Calculated properties

- CuGe2S3 (P-3m1, #164): LDA formation energy -0.4 eV per atom
- Al3Ga4NP6 (R3m, #160): r2SCAN formation energy -0.6 eV per atom
- Co4Ga (I4/m), spins ferromagnetic: r2SCAN (remark: doubtful) formation energy -0.1 eV per atom
- C3Ge10Pb (Imm2, #44): BEEF-vdW (remark: doubtful: it includes the strain energy of another functional's geometry) formation energy 0.7 eV per atom
- Ir4Mg3V (R-3m, #166): PBEsol formation energy -0.4 eV per atom
- AsMg6Pd8Sb (P2/m, #10): r2SCAN formation energy -0.7 eV per atom
- Sn2Ta (P6_422, #181): PET-OMAD-S (machine-learned potential) formation energy 0.0 eV per atom
- Cr2O (Pbcn): PBEsol formation energy -0.6 eV per atom